AgMgTe2 (space group Amm2, No. 38) was studied in r2SCAN+rVV10, where its Ag 4d PDOS at EF (states/eV/Ag atom) equals 0.16, its Te 5s PDOS at EF (states/eV/Te atom) equals 0.007 and its Te 5p PDOS at EF (states/eV/Te atom) equals 0.65. Within r2SCAN, Y2NiRuGa4 (space group Amm2, No. 38) is found to have a real permittivity ε′ at 633 nm of 1.1 and an imaginary part of the dielectric function at 633 nm of 19. Within r2SCAN, NiCu2Al2 (space group C2/c, No. 15) is found to have a magnitude of CQ(Cu) of 11.8 MHz, a highest Cu NQR frequency of 6.29 MHz, a principal component of the electric field gradient at the aluminum site of 0.92 ×10²¹ V/m², an Al-site field-gradient asymmetry parameter of 0.69, a magnitude of CQ(Al) of 3.25 MHz and a highest Al NQR frequency of 0.905 MHz. Ag2SbO4 (space group P4122) was studied in HSE06, where its maximum absolute local magnetic moment on Ag (atomic-sphere integration) equals 0.47 Bohr magnetons and its maximum absolute local magnetic moment on O (atomic-sphere integration) equals 0.20 Bohr magnetons. Within r2SCAN, Sc5NiIn4 (space group P4/mmm) is found to have an absorptive part ε2 of the interband dielectric function averaged from 800 to 2500 nm of 23. NaPd3H2 (space group Cmmm, No. 65) was studied in r2SCAN, where its Pd–H nearest-neighbor distance equals 1.84 angstrom and its Na–H nearest-neighbor distance equals 2.45 angstrom. LaNiPdSnAs (space group P4/nmm, No. 129) was studied in r2SCAN, where its Fermi-level density of states equals 0.49 per eV per atom. Within r2SCAN, MgRhIr2 (space group Imma, No. 74) is found to have an E_f of -0.23 eV atom⁻¹. Within r2SCAN+U, NaAc4Co3O12 (space group Im-3, No. 204) is found to have a principal component of the electric field gradient at the sodium site of 0.00 ×10²¹ V/m², a principal component of the electric field gradient at the cobalt site of -14.6 ×10²¹ V/m², a Co-site field-gradient asymmetry parameter of 0.79, a magnitude of CQ(Co) of 148 MHz, a highest Co NQR frequency of 29.6 MHz and a principal component of the electric field gradient at the actinium site of 3.46 ×10²¹ V/m². Cu3Si (space group P63/mmc, No. 194) was studied in r2SCAN, where its L* equals 66, its CIELAB a* equals 13, its b* equals -16 and its chroma C* equals 20. Within r2SCAN+rVV10, NaAg2PuCl6 (space group R-3, No. 148) is found to have a Js of 0.23 T. Within r2SCAN, Y2Ir2Ge (space group C2/c, No. 15) is found to have a Fermi-level density of states g(EF) in the presence of SOC of 0.62 per eV per atom. Within r2SCAN+rVV10, Si6O7Cl10 (space group P21/m, No. 11) is found to have a Si–O nearest-neighbor distance of 1.60 angstrom and a Si–Cl nearest-neighbor distance of 2.01 angstrom. Within r2SCAN, Cs2Sr(TeO3)2 (space group R-3m) is found to have an in-plane electron effective mass m*ab of 1.4 m_0 and an effective mass of electrons along the crystallographic c axis of 6.2 m_0. Within r2SCAN, Co4Zn5 (space group I4/mmm, No. 139) is found to have an average Bader charge of Co of -0.06 e and an average Bader charge of Zn of 0.05 e. K2VS3 (space group P-1, No. 2) was studied in r2SCAN+rVV10, where its V/N equals 26.8 Å³ per atom. Within r2SCAN, VPt6In (space group P4/mmm, No. 123) is found to have a Fermi-level density of states g(EF) in the presence of SOC of 0.60 per eV per atom. Within r2SCAN, Y6Ag5Sn (space group Immm, No. 71) is found to have an average Bader volume of Y of 17.3 Å3, an average Bader volume of Ag of 30.5 Å3 and an average Bader volume of Sn of 36.6 Å3. ordered Ba0.5Sr0.5Ni2V2O8 (space group I-4c2, No. 120) was studied in r2SCAN+U, where its magnetic moment per atom equals 0.00 μB per atom. ZrTiGa (space group P4/nmm, No. 129) was studied in r2SCAN, where its unscreened Drude plasma frequency ħω_p equals 3.89 eV, its minimum unscreened plasma energy over polarizations equals 2.49 eV, its lowest plasmon frequency equals 16.17 eV, its fraction of incident sunlight absorbed by an opaque specimen equals 46 %, its visible transmittance T_vis at a film thickness of 10 nm equals 29 % and its hyperbolic window width equals 0.00 eV. Within r2SCAN, CoPdSb4 (space group P2/m, No. 10) is found to have a resistivity–mean free path product along the worst axis of 50.9 ×10⁻¹⁶ Ω m². Within r2SCAN, Gd4FeO4Se4 (space group C2/m) is found to have a principal component of the electric field gradient at the iron site of -7.63 ×10²¹ V/m² and a Fe-site field-gradient asymmetry parameter of 0.12. The 119Sn Mössbauer spectrum of YAlSn2 (space group P4/mmm) was studied in r2SCAN, where its chemical isomer shift of tin relative to SnO2 or CaSnO3 equals 2.32 mm/s, its Mössbauer quadrupole splitting of tin equals -1.43 mm/s, its principal component of the electric field gradient at the tin site equals 16.7 ×10²¹ V/m² and its Sn-site field-gradient asymmetry parameter equals 0.46. Within r2SCAN, La2GeRuO8 (space group C2) is found to have a largest spin magnetic moment in an atom-centered sphere of 0.85 Bohr magnetons.